Calculated properties

## BaMg₃La₂ (P4/mmm, No. 123), -4.5% uniaxial strain along [110], other dimensions held
PBEsol results
density of states within about 0.2 eV of the Fermi level: 0.905 states/eV per atom
energy relative to the unstrained cell: 13.74 meV/atom
uniaxial stress, positive in tension: -3.115 GPa

## L12 PtPd₃ (Pm-3m, No. 221), -3% biaxial strain in the (001) plane
PET-OMat-S (machine-learned potential) results
volume: 15.1 Å³/atom

## BaSrAu₂Si₄P₆ (Pm, No. 6)
r2SCAN results
theoretical band gap: 1.03 eV

## InZnAsO (R-3m, No. 166)
HSE06 results
remark: doubtful: it includes the strain energy of another functional's geometry
formation energy: -0.59 eV/atom

## Ba₂ScAsO₆ (Fm-3m, No. 225)
PBEsol results
longitudinal speed of sound in a polycrystal: 6.808 km/s
transverse speed of sound in a polycrystal: 4.021 km/s
elastic Debye temperature: 569.3 K

## ZnIn₃AsTe₄ (P1, No. 1)
PBEsol+D3 results
volume: 31.0 Å³/atom

## In2PAs (P3m1)
optB86b-vdW results
volume: 27.5 Å³/atom

## TiPt2Se4Te2 (P-3m1)
r2SCAN+SOC results
density of states within about 0.2 eV of the Fermi level: 0.313 states/eV per atom
largest spin moment on one atom: 0.250 μB
largest orbital moment on one atom, in size: 0.001 μB

## InGaAl₂P₄ (Cm, No. 8), -1.5% biaxial strain in the (001) plane
r2SCAN+D3(BJ) results
mean electronic relative permittivity: 8.310
long-wavelength refractive index (mean over directions): 2.883

## CsMgAgSe₂ (Cmme, No. 67), on the lattice of CsMgAgS2
PBEsol results
mean electronic relative permittivity: 5.681
long-wavelength refractive index (mean over directions): 2.384

## Ni₂Ag₃ (R-3m, No. 166), on the lattice of Pt2Ag3
PBEsol results
remark: without LO-TO splitting
highest zone-center phonon frequency: 176 cm-1

## ScBrI2 (P21/m)
PBEsol results
volume: 37.6 Å³/atom